optB88-vdW//rev-vdW-DF2 run on reaction Cu(C2H5)* + H* → Cu* + C2H6* on Al/Cu-terminated η2-CuAl(001) (axes b < c < a) (remark: the same calculation in rev-vdW-DF2 missed its lab check; a lower minimum lies just before the saddle) finished: reaction barrier referenced to the separately adsorbed reactants = 1.16 eV
r2SCAN+rVV10//rev-vdW-DF2 run on the reaction CuI* + H* → Cu* + HI* on Al-terminated θ-CuAl2(001) precovered with 19.2 H per nm², 1.46 nm² cell (remark: the same calculation in rev-vdW-DF2 missed its lab check on clean surfaces' barriers; the layer rearranges into a higher form than its reference, and a lower one may exist; the path's real top is probably higher; only an estimate, as no saddle converged) finished: reaction barrier referenced to the separately adsorbed reactants = 2.04 eV
RPBE//rev-vdW-DF2 run on reaction SiCH3* + H* → CH4* + Si* on Mo/Si-terminated tetragonal MoSi2(110) finished: reaction barrier referenced to the separately adsorbed reactants = 2.26 eV
r2SCAN+rVV10//rev-vdW-DF2 run on reaction Pt(CH2CHCH2)2* + H* → Pt(CH2CHCH2)* + CH3CHCH2* on Si-terminated PtSi(011) (axes b < a < c) precovered with 2.5 H per nm², cell cross-section 1.58 nm^2 (remark: the same calculation in rev-vdW-DF2 missed its lab check on clean surfaces' barriers; the barrier may be too low, as DFT didn't follow the whole path; DFT didn't follow the whole path) finished: reaction barrier referenced to the separately adsorbed reactants = 1.98 eV
rev-vdW-DF2 run on reaction Ir(EtCp)(cod)* + O* → Ir(EtCp)* + cyclo[CH(O)CH2CH2CHCHCH2CH2CH]* on Ir(211), cod: 1,5-cyclooctadiene (remark: this method missed its lab check; an adsorbate's ring lies on the surface, and has nearly left its metal; the barrier may be far too high, as the path may not begin at the reactant's lowest pose; only an estimate, as no saddle converged) finished: reaction barrier referenced to the separately adsorbed reactants = 2.76 eV
optB88-vdW//rev-vdW-DF2 run on reaction Al(N(CH3)2)3* + ZrCp2Cl2* → Al(N(CH3)2)3Cl* + ZrCp2Cl* on Al-terminated D023-ZrAl3(110) (remark: the same calculation in rev-vdW-DF2 missed its lab check) finished: reaction barrier referenced to the separately adsorbed reactants = 1.20 eV
RPBE//rev-vdW-DF2 run on reaction Rh(Cp)* + O* → Rh* + cyclo[CH(O)CHCHCHCH]* on Rh(100) finished: reaction barrier referenced to the separately adsorbed reactants = 2.50 eV
RPBE//rev-vdW-DF2 run on reaction CoH(PF3)4* + H* → Co(PF3)4* + H2* on the Co/Si-terminated CoSi2(110) surface (remark: the top lies below the separated reactants or products) finished: reaction barrier referenced to the separately adsorbed reactants = 0.83 eV
optB88-vdW//rev-vdW-DF2 run on the reaction MoF5* + H* → MoF4* + HF* on Mo/N-terminated β-Mo2N(001) (remark: the same calculation in rev-vdW-DF2 missed its lab check; the path's real top is probably higher; only an estimate, as no saddle converged) finished: reaction barrier referenced to the separately adsorbed reactants = 1.62 eV
optB88-vdW//rev-vdW-DF2 run on reaction RuCl4* + Al* → RuCl3* + AlCl* on Al-terminated RuAl(100) precovered with 14.9 Al per nm², cell cross-section 1.07 nm^2 (remark: the same calculation in rev-vdW-DF2 missed its lab check on clean surfaces' barriers; an adsorbed state may be short-lived; the layer is metastable; the barrier may be too low, as DFT didn't follow the whole path; only an estimate, as no saddle converged; further bonds break past the saddle) finished: reaction barrier referenced to the separately adsorbed reactants = 0.69 eV
rev-vdW-DF2 run on reaction NH2* + O* → NH* + OH* on Si/Ti-terminated C54-TiSi2(131) (axes a < b < c) (remark: this method missed its lab check; a much lower path may exist) finished: reaction barrier referenced to the separately adsorbed reactants = 1.44 eV
optB88-vdW//rev-vdW-DF2 run on surface step HI* + F* → HF* + I* on an Mo(110) slab carrying 10.7 preadsorbed F atoms per nm², cell cross-section 1.12 nm^2 (remark: the same calculation in rev-vdW-DF2 missed its lab check on clean surfaces' barriers; an adsorbed state may be short-lived; the layer rearranges into a higher form than its reference, and a lower one may exist; the layer has a lower arrangement that the search missed) finished: reaction barrier referenced to the separately adsorbed reactants = 0.29 eV, reverse activation barrier from the separately adsorbed products = 1.23 eV